DFT results

[PBE0] theta-Al₂O₃, under uniaxial strain of +0.5% in the [010] direction: computed band gap = 6.99 eV [experiment: unstrained Al2O3 (θ, C2/m): band gap = 7.4 eV]
[revPBE] cubic TiO₂ (space group Fm3̄m) (remark: doubtful: it includes the strain energy of another functional's geometry): energy relative to anatase = 335.6 meV/atom
[DFT-PBE] PtCdPb (space group F4̄3m): D(E) averaged from about 0.4 eV below to about 0.4 eV above EF = 0.414 states/eV per atom
[DFT-PBE] NbCr (space group R-3m): ρ_calc = 7.833 g/cc, average nearest-neighbour interatomic distance = 2.617 Å, unit cell dimension a = 3.011 Å, length of lattice vector c = 11.73 Å, mean Cr-site bond distance (CN = 6) = 2.617 Å
[DFT-PBEsol] Cd2HgSTe2 (space group Imm2), +1.6% uniaxial strain along [001]: volume per atom = 31.1 Å³ per atom
[DFT-r2SCAN] Cd₆TeS₃Se₂ (space group Cm), +1% (001) biaxial strain, out-of-plane dimension fixed: average nearest-neighbour interatomic distance = 2.616 Å, d_min(S–first shell) = 2.566 Å, largest S–ligand distance in the first coordination shell = 2.607 Å
[PBE+U] AgPtFeF6 (space group P-31c): E_form = -1.73 eV/atom
[DFT-PBEsol] Ba₃SnO₄, freestanding sheet, uniaxial Δa/a0 = +2% at fixed transverse dimensions, with a the shortest lattice vector: strain energy = 1.221 meV/atom, uniaxial stress (tension positive) = 0.562 N/m
[DFT-HSE06] BeY₃PS₄ (space group P4̄3m), keeping the BeSc₃PS₄ lattice: computed minimum direct band gap = 2.446 eV
[PET-MAD-S 1.6 (machine-learned potential)] WSe₂, freestanding sheet: softest optical mode frequency at q = 0 (negative if unstable) = 158.7 cm⁻¹
[PET-OMat-S (machine-learned potential)] cubic perovskite NaGeI₃: volume per atom = 41.6 Å³ per atom
[DFT (LDA)] ordered Ba₀.₅Sr₀.₅ZrO₃ (space group Amm2), under uniaxial strain of +0.5% in the [001] direction: electron effective mass m* = 0.52 m_0